According to r2SCAN+rVV10, AgInI4 (space group P2/c) has a first-stage gravimetric iodine release capacity of 17.4 %.